First-principles data

bond-breaking step MoO$_{2}$Br$_{2}$* → MoO$_{2}$Br* + Br* on bromine-precovered molybdenum (110), 5.3 Br nm⁻², cell cross-section 1.12 nm^2 by RPBE//rev-vdW-DF2 (remark: the barrier may be too high, as the path starts above the reactants' lowest state; the layer rearranges into a higher form than its reference, and a lower one may exist) → energy of the transition state relative to the gas-phase reactant -0.62 eV, energy of the transition state less that on the clean surface, both relative to the gas 2.45 eV
SiF$_{3}$CH$_{3}$* dissociation to CH$_{3}$* + SiF$_{3}$* on Si-terminated WSi$_{2}$(112) (tetragonal phase) by RPBE//rev-vdW-DF2 → energy of the transition state relative to the gas-phase reactant 1.85 eV
loss of one I atom from adsorbed SiI$_{3}$OH to the surface, forming SiI$_{2}$OH* and I*, on Si-terminated MoSi$_{2}$(112) in the tetragonal phase by RPBE//rev-vdW-DF2 → energy of the transition state relative to the gas-phase reactant 0.41 eV
C54-TiSi$_{2}$(111), Si-terminated: cyclo[CH$_{2}$CH$_{2}$CH$_{2}$CHCH]* → cyclo[CH$_{2}$CH$_{2}$CHCHCH]* + H* by RPBE//rev-vdW-DF2 → energy of the transition state relative to the gas-phase reactant 1.30 eV
reaction Ru(EtCp)2* → Ru(EtCp)* + (EtCp)* on Ru(0001) precovered with 10.1 H per nm², cell cross-section 1.59 nm^2 by RPBE//rev-vdW-DF2 (remark: the search may have missed a lower arrangement of the layer; any barrier to entering the layer is left out; DFT didn't follow the whole path) → energy of the transition state relative to the gas-phase reactant 2.62 eV
reaction CuCl* → Cu* + Cl* on Al-terminated θ-CuAl2(001) precovered with 6.8 CH3 per nm², cell cross-section 1.46 nm^2 by RPBE//rev-vdW-DF2 (remark: the saddle has no imaginary mode on a rigid slab; the surface itself rearranges; the layer rearranges into a higher form than its reference, and a lower one may exist) → energy of the transition state relative to the gas-phase reactant -1.34 eV
elementary step C$_{2}$H$_{2}$_ad → 2 CH_ad on Rh(111) with an O precoverage of 11.9 × 10¹⁴ atoms/cm², cell cross-section 1.01 nm^2 by rev-vdW-DF2 (remark: this method missed its lab check on clean surfaces' barriers; the layer rearranges into a higher form than its reference, and a lower one may exist; any barrier to entering the layer is left out) → energy of the transition state relative to the gas-phase reactant -0.11 eV
Cl-transfer step from adsorbed SiCl$_{4}$ to the W(110) surface, SiCl$_{4}$* → SiCl$_{3}$* + Cl* by RPBE//rev-vdW-DF2 (remark: the saddle is mainly another motion than the bond's breaking) → energy of the transition state relative to the gas-phase reactant 0.75 eV
dissociation of SiI$_{3}$N(C(CH$_{3}$)(NCH$_{3}$))(CH$_{3}$)* into SiI$_{2}$N(C(CH$_{3}$)(NCH$_{3}$))(CH$_{3}$)* and I* on Co/Si-terminated CoSi(100) by RPBE//rev-vdW-DF2 (remark: the saddle is mainly another motion than the bond's breaking; the top lies below the separated reactants or products) → energy of the transition state relative to the gas-phase reactant 0.25 eV
the reaction Ni(CO)4* → Ni(CO)3* + CO* on Al/Ni-terminated NiAl(110) precovered with 4.3 CO per nm², 0.94 nm² cell by r2SCAN+rVV10//rev-vdW-DF2 (remark: the same calculation in rev-vdW-DF2 missed its lab check on clean surfaces' barriers; any barrier to entering the layer is left out) → energy of the transition state relative to the gas-phase reactant -0.54 eV
reaction Ru(chd)(CO)3* → Ru(chd)(CO)2* + CO* on Al-terminated RuAl(100), chd: 1,3-cyclohexadiene by RPBE//rev-vdW-DF2 (remark: DFT didn't follow the whole path) → energy of the transition state relative to the gas-phase reactant 0.92 eV
elementary step AlFI$_{2}$* → AlI$_{2}$* + F* at the Al/Co-terminated (110) surface of CoAl by rev-vdW-DF2 (remark: this method missed its lab check; the barrier may be too low, as DFT didn't follow the whole path) → energy of the transition state relative to the gas-phase reactant -1.70 eV